Q: What does r2SCAN meta-GGA give for TlSr2VO6 (space group P21/c)?
A: The magnetic moment per atom is 0.00 μ_B/atom.

Q: What does r2SCAN meta-GGA give for PtTiF₆ (space group R3̄)?
A: The calculated minimum direct band gap is 1.97 eV.

Q: What does r²SCAN+rVV10 give for NiMnO₃ (space group P2₁/m)?
A: The ρ is 5.27 g/cc and the E_coh is 5.04 eV/atom.

Q: What does r²SCAN+rVV10 give for KNi₂AlO₆ (space group C2/m)?
A: The cell volume per atom is 12.7 A^3/atom.

Task: estimate the r2SCAN meta-GGA result for LiNi2Sn (space group Pm-3m).
Answer: ρ 7.53 g/cc, decomposition energy ΔE_d (compound minus competing phases) 210 meV per atom, E_coh 3.57 eV/atom and DOS(E_F) 0.59 per eV per atom

Task: estimate the r2SCAN meta-GGA result for LiNbB₃ (space group R3̄m).
Answer: formation energy per atom -0.58 eV/atom

Q: What does r²SCAN+U give for Ba₂HoWO₆ (space group I4/mmm)?
A: The cell volume per atom is 14.8 A^3/atom.

Task: estimate the DFT (PBE) result for NdThAs₂S₂ (space group P4mm).
Answer: cell volume per atom 22.6 A^3/atom

Q: What does r2SCAN meta-GGA give for RbPb₂O₄ (space group P2/m)?
A: The ρ is 6.71 g/cc, the E_coh is 3.66 eV/atom and the DOS(E_F) is 0.24 per eV per atom.

Q: What does r²SCAN+rVV10 give for Cs₂KCdCl₅ (space group Pmm2)?
A: The ρ is 3.22 g/cc, the decomposition energy ΔE_d (compound minus competing phases) is 42 meV per atom and the E_coh is 3.18 eV/atom.

Task: estimate the r2SCAN meta-GGA result for Hf₂Zr₃Si₅ (space group Cmcm).
Answer: magnetic moment per atom 0.00 μ_B/atom

Q: What does r²SCAN+rVV10 give for K₃As₇ (space group R3m)?
A: The formation energy per atom is -0.34 eV/atom.